r2SCAN run on Ni2CoB (Cmcm) finished: net spin moment = 0.48 μB per atom
optPBE-vdW run on BiScBa2O6 (R-3) finished: computed maximum bandgap in the neighbourhood of the Fermi energy = 1.943 eV, computed E_LUMO − E_HOMO = 1.943 eV
r2SCAN run on Tb2Ni2Sn (P4/mbm), (100) surface, 3.6 Å film finished: net spin moment = 2.45 μB per atom
HSE06 run on TiHf2N(100) (Immm), 11.3 Å film finished: computed VBM–CBM gap = 0.00 eV
HSE06 run on TaY4N5 (I4) finished: D(E) averaged from about 0.4 eV below to about 0.4 eV above EF = 0.190 states/eV per atom
mTASK run on Zn3Cd3S4Se2 (P-4m2), neutral Cd antisite on the Zn site (CdZn) (next to 2 S and 2 Se), 24-atom cell finished: computed maximum bandgap in the neighbourhood of the Fermi energy = 2.889 eV, computed E_LUMO − E_HOMO = 2.889 eV
mBEEF run on GaPt6Ti (P4/mmm), Au on the Pt site (AuPt) (next to 2 Ga, 8 Pt and 2 Ti), 1 in 24 finished: D(E) averaged from about 0.4 eV below to about 0.4 eV above EF = 0.429 states/eV per atom
PBEsol run on SnSiGe2 (R3m), Bi substituting for Sn (site 2 of 2), 1 in 8 finished: D(E) averaged from about 0.4 eV below to about 0.4 eV above EF = 0.175 states/eV per atom
r2SCAN+rVV10 run on Rh5Mo3 (Amm2) finished: D(E) averaged from about 0.4 eV below to about 0.4 eV above EF = 0.747 states/eV per atom
PBEsol run on Al6Rh2Co3Pt (Amm2) finished: volume = 12.5 Å³/atom
HSE06 run on MoBi6O12 (R-3), P on the O site (PO) (next to 2 Bi), 1 in 24 finished: net μ_spin per cell = 1 Bohr magnetons, largest local magnetic moment (spin contribution) = 0.504 Bohr magnetons
r2SCAN run on VTaCu6Te8 (P-4m2), Sb on the Te site (Sb_Te) (next to 3 Cu and 1 V), 12.5% Sb finished: a-axis lattice constant = 8.375 Å, lattice constant c = 5.947 Å, average nearest-neighbor distance at the 4-coordinate dopant site = 2.567 Å, lattice volume change on a per-atom basis = -0.130 %
HSE06 run on PtCaP(11-20) (P63/mmc), 8.0 Å film finished: vacuum work function = 3.96 eV
r2SCAN+SOC run on Mo4Se6TeS (P1) (remark: doubtful: it includes the strain energy of another functional's geometry) finished: ΔEf = -0.61 eV/atom
r2SCAN+D3(BJ) run on Pd3Sc2Y (P4/mmm) finished: ΔEf = -0.92 eV/atom
optPBE-vdW run on Cu2Ca3O5 (Immm) finished: computed VBM–CBM gap = 0.00 eV
r2SCAN run on AuCu2Mg4Ge (C2/m) finished: a-axis lattice constant = 7.853 Å, b = 4.513 Å, lattice constant c = 7.898 Å, crystallographic density Dx = 6.223 g/cm3, avg. NN distance rNN = 2.736 Å, mean Au–neighbor distance (8 nearest neighbors) = 2.761 Å
PET-OMat-S (machine-learned potential) run on Zr3RuRh2 (P4/mmm), Mn substituting for Ru, 1 in 4 finished: ΔE_sub = 0.76 eV
PET-OMat-S (machine-learned potential) run on Hg2Cd2MgS5 (I-4m2) finished: isotropic shear modulus μ (Hill approximation) = 17.30 GPa, aggregate Young's modulus Y (VRH) = 46.74 GPa, c11 = 81.89 GPa, c12 = 30.43 GPa, c13 = 45.66 GPa, c33 = 62.62 GPa
HSE06 run on Ni2Sc3Mg2(110) (Cmmm), 7.2 Å film finished: net spin moment = 0.08 μB per atom
PBEsol+DMFT run on AlMn8NbHf2 (P3m1) finished: largest long-lived d-shell local moment in the paramagnetic state = 0.968 Bohr magnetons, largest equal-time local magnetic moment of any d shell = 2.259 Bohr magnetons
LDA run on Ni5V4 (I4/mmm), Cu on the Ni site (Cu_Ni) (next to 8 Ni and 4 V), 1 in 15 finished: D(E) averaged from about 0.4 eV below to about 0.4 eV above EF = 1.161 states/eV per atom
r2SCAN+D3(BJ) run on Sn2VS4Se2 (C2/m) finished: mean interlayer spacing ⟨d⟩ = 5.952 Å
PBEsol run on Zn4Mg5(100) (I4/mmm), 17.5 Å film finished: surface energy = 0.80 J m⁻²
r2SCAN run on Fe5O8(100) (C2/m), 4.8 Å film finished: vacuum work function = 5.14 eV
r2SCAN+D3(BJ)+SOC run on SrBa3(100) (C2/m), 15.3 Å film finished: D(E) averaged from about 0.2 eV below to about 0.2 eV above EF = 1.527 states/eV per atom
r2SCAN run on fergusonite-type VYO4, Nb on the Y site (Nb_Y), 1 in 4 finished: ΔE_sub = 4.27 eV
r2SCAN+rVV10 run on tetragonal WO3 (P4/ncc) finished: computed maximum bandgap in the neighbourhood of the Fermi energy = 1.566 eV, computed E_LUMO − E_HOMO = 1.566 eV; vs measured: WO3 (P21/c): band gap 2.8 eV (approximate)
HSE12s run on InCd3Ir2Sr4 (Cm) finished: volume = 29.1 Å³/atom
rev-vdW-DF2 run on PtAgCu2 (P4/mmm), (110) surface, 5.9 Å film (remark: doubtful: it includes the strain energy of another functional's geometry) finished: surface energy = 1.72 J m⁻²
PBEsol run on NpNi2Si2 (I4/mmm), Al substituting for Si, 1 in 16 finished: ΔE_sub = 1.18 eV
HSE06 run on Al5Ga3N4P4 (Pm), neutral vacancy on the N sublattice (VN) (next to 2 Al and 2 Ga), 32-atom cell finished: computed E_LUMO − E_HOMO = 0.000 eV